First-principles data

Crystal & Case & Theory & Remark & Infrared intensity per cell for polarization perpendicular to the surface [km/mol] \\
\hline
clean Mo(110) surface & band of the antisymmetric C-H stretch of CH3 bonded to C (2 modes per cell) at the reacting site after the step EtSH → SEt* + H* (EtSH dissociates at a bond to H), 1.1 nm² cell & PBEsol & not checked against measurements; the product may have lower forms & 2.5 \\
α-cristobalite SiO2(101) surface with 4.9 single silanol groups per nm² & band of the O-H stretch of OH bonded to Hf (the 3rd highest in wavenumber of 3 such; one mode per cell) at the reacting site before the step Hf-O-H* + SiCl4 → Hf-O-SiCl3* + HCl (earlier: HfCl4 binds at O-H and loses Cl as HCl, then H2O replaces the grafted group's Cl with OH, releasing HCl (three times)), 1.6 nm² cell & PBEsol & not checked against measurements & 23 \\
bare Si(001)-2×1 & band of the umbrella of SiH3 bonded to Ge (one mode per cell) at the reacting site after the step SiH4(g) → SiH3* + H* (at neighbouring atoms of two dimers in one row (bare Ge and bare Ge)), 2.4 nm² cell & r2SCAN+rVV10 & not checked against measurements; this method's intensities are noisy on Si and Ge, and weak ones by twofold or more; the product may have lower forms & 150 \\
(NH2 + H)/AlN(10-10) at full coverage (one NH2 atop each surface Al, one H atop each surface N) & band of the symmetric C-H stretch of CH3 bonded to N (5 modes per cell) at the reacting site after the step N-H* + Hf(NMe2)4 → N-Hf(NMe2)3* + HNMe2, 0.9 nm² cell & PBEsol & not checked against measurements; the product may have lower forms & 25 \\